Simulation summary

Within HSE06 + SOC, electrons as charge carriers in Cd1 Cu1 Ga1 S3 in Cm is found to have an absolute Seebeck coefficient S(T = 600 K) at doping level N = 1e+18 cm⁻³ of -366 μV K⁻¹, an absolute Seebeck coefficient S(T = 600 K) at doping level N = 1e+19 cm⁻³ of -181 μV K⁻¹ and an absolute Seebeck coefficient S(T = 600 K) at doping level N = 1e+20 cm⁻³ of -58 μV K⁻¹.